Simulation summary

formula	symmetry	case	theory	remark	result
aqueous species Ga(H₂PO₂)(H₂O)₅²⁺	-	octahedral, singlet, ligand bound by 1 O; ligand, in any protonation state: hypophosphite	B3LYP-D4/C-PCM with no outer waters	-	max. harmonic vib. freq. 3790 cm-1
Ru_Hf defect in a free-standing 1T-HfS₂ monolayer	-	-	dielectric-dependent range-separated hybrid r²SCAN	the defect holds the carrier little better than the perfect sheet does; an unsure charge correction; such values missed their lab check	(+2/+1) double donor level above the valence band -0.15 eV; (+2/+1) double donor level below the conduction band 3.21 eV; vacuum-aligned ε(+2/+1) -7.65 eV
Te substitutional at the Ga site of freestanding single-layer GaTe	-	-	HSE	not checked against measurements	neutral defect formation energy (solid tellurium and solid gallium references) 2.44 eV; defect formation energy in the neutral charge state, Ga-rich limit 3.37 eV; defect formation energy in the neutral charge state, Te-rich limit 1.51 eV
(3-aminopropyl)triethoxysilane adsorbed on hydroxylated monoclinic ZrO2(-111), with 4.5 bridging OH per nm²	-	molecularly adsorbed at 0.75 per nm²	r²SCAN+rVV10	a bond of the surface opens	q_ads (Bader, net) 0.07 e; adsorption-induced vacuum level shift -0.89 eV
the reaction CCCHCHCHCC* + O* → CCCHCCHCC* + OH* on Ru(10-15)	-	-	rev-vdW-DF2	not checked against measurements	ΔE of reaction with adsorbates at infinite separation 0.26 eV
gaseous Rh(allyl)	-	name: (allyl)rhodium	CCSD(T)//ωB97X-D3(BJ)	not checked against measurements; more diffuse functions might bind the anion more	adiabatic electron affinity (AEA) 0.32 eV; vertical photodetachment energy of the anion 0.29 eV
hydroxylated anatase TiO₂(001) (4.7 terminal OH per nm²) with adsorbed F₂	-	molecularly adsorbed at 0.78 per nm²	RPBE-D3//r²SCAN+rVV10	not checked against measurements; the real surface's reconstruction is left out; at best metastable, as a reacted form is lower in r2SCAN+rVV10	adsorption energy (negative if bound) -0.20 eV
reaction Mo(N(CH3)2)2* → Mo(N(CH3)2)* + N(CH3)2* on Si-terminated tetragonal MoSi2(112)	-	-	RPBE//rev-vdW-DF2	no saddle was found on the path	Ea along the proposed path (from the adsorbed reactant) 0.99 eV
cerium-doped SnO₂ (space group P42/mnm) with 4.17% of the tin substituted (1.1×10²¹ dopant atoms/cm³)	-	periodic neutral impurities, r2SCAN lattice of the undoped host, spin-orbit coupling neglected	LAK on r²SCAN geometries	not checked against measurements	mean energy of the lowest Ce f level in the conduction band (above the valence band edge) 2.46 eV; bottom of the lowest Ce f level in the conduction band (above the valence band edge) 2.46 eV; top of the lowest Ce f level in the conduction band (above the valence band edge) 2.46 eV; filling of the lowest Ce f level in the conduction band 0.0 %; share on Ce of the lowest Ce f level in the conduction band 100 %
amorphous HfO₂ surface with an OH density of 6.7 nm⁻²	-	reaction C3H9Si* + H2O → C3H10OSi + H* at a full inhibitor layer of methoxytrimethylsilane (bound by SiMe3(OMe) + H* → SiC3H9* + CH4O; 2.5 per nm²), 1.19 nm² slab cell, gas phase at 10 Pa	transition-state theory on rev-vdW-DF2//r²SCAN+rVV10	r2SCAN+rVV10 missed its lab check on layers' densities and losses; one patch of a glass that a learned potential made; with estimated vibrations	common logarithm of the forward reaction rate coefficient (per second, from the adsorbed state) at 250 °C -6.7
aluminum	Fm3̄m	exchange of a solute In atom with a neighboring Al vacancy, d = 2.83 Å, Δ(x, y, z) = (0, 0.5, 0.5) in fractional coordinates	RPBE	not checked against measurements	forward hop barrier 0.24 eV
a-In-Ga-O (cation ratio In:Ga = 3:1)	-	O atom (bonded to 3 In and 1 Ga; 3.26 Å from the defect) at an O vacancy (charge 0; the missing O was bonded to 2 In and 1 Ga; nearest metals Ga at 1.6 Å, In at 2.2 Å, In at 2.6 Å, Ga at 3.0 Å and In at 3.6 Å)	r²SCAN	not checked against measurements; a learned potential made the glass; with the core hole its sign may differ	O 1s binding energy shift in the initial-state approximation, relative to the O mean in the pristine film -0.12 eV; initial-state contribution to the O 1s binding energy shift, referenced to the same atom with no defect present -0.08 eV